DFT results

crystal, space group, case, theory, nearest-neighbor distance averaged over all atoms [Å], minimum first-shell coordination distance d_min of In [Å], distance from indium to the furthest atom in its first coordination sphere [Å]
Al1 Ga2 In1 S6, R3, +3% axial strain along [112̄0] at fixed cross-section, DFT (LDA), 2.408, 2.520, 2.720